Calculated properties

CdBaOS (space group P63mc, no. 186) | r2SCAN | average volume per atom 24.0 A^3/atom